DFT results

RPBE gives substitutional Ru at the Al site of the Σ5 (210)[001] symmetric tilt grain boundary in CsCl-type RuAl (antisite areal density 1/1.19 nm⁻²) (remark: not checked against measurements) a segregation energy from a substitutional site in bulk RuAl (negative if bound) (most stable site) of -0.65 eV. RPBE predicts that Cu substituting for Ru at the coincidence interface of RuAl(110) with Ti-terminated TiN(111) (one solute atom per 1.64 nm², matched at 13:21 surface cells, rotated by 11.3°, TiN strained by 1.7% and -1.2%) (remark: not checked against measurements; an idealized interface, with no sites tried inside the TiN) has a segregation energy from a substitutional site in bulk RuAl (negative if bound) (most stable site) of 0.01 eV. DFT-r2SCAN predicts that Cl substituting for Ru at the metastable form of the coincidence interface of RuAl(110) with O-terminated α-quartz SiO2(0001) (solute occupying an Ru site 0.3 Å from the interface plane, one per 1.26 nm², surface cells matched 10:6, rotated by 0°, SiO2 strained 1.1% and -1%) (remark: not checked against measurements; an idealized interface, with no sites tried inside the SiO2; the partner has distorted; the clean interface may be only metastable; a lower, rearranged form isn't counted; the host has moments that may be an artifact; the interface was relaxed in a higher electronic state; the solute relaxes over 1 Å off that site) has a segregation energy from a substitutional site in bulk RuAl (negative if bound) of -4.36 eV. DFT-r2SCAN predicts that Al on the Ru site at the coincidence interface between RuAl(110) and Si-terminated 3C-SiC(111) (substituting on the most open Ru site, one antisite atom per 1.64 nm², matched at 13:20 surface cells, rotated by 16.1°, SiC strained by 0.8% and -1.3%) (remark: not checked against measurements; an idealized interface, with no sites tried inside the SiC; the host has moments that may be an artifact) has a segregation energy from a substitutional site in bulk RuAl (negative if bound) of 0.63 eV.